Simulation summary

Task: estimate the r2SCAN+rVV10 result for a t-Hf0.5Zr0.5O2 (100) slab in vacuum (P42/nmc, 8 cation layers) (indexed on a 3.6 × 3.6 × 5.2 Å cell, Hf and Zr in alternate planes, with 3 NH3 taken up on each face per 37 Å² cell) (remark: not checked against measurements).
Answer: distance between cation planes 1 and 2, counting inward from the surface (average of top and bottom faces) 1.528 Å, distance between cation planes 2 and 3, counting inward from the surface (average of top and bottom faces) 1.976 Å, distance between cation planes 3 and 4, counting inward from the surface (average of top and bottom faces) 1.698 Å and distance between cation planes 4 and 5, counting inward from the surface (average of top and bottom faces) 1.874 Å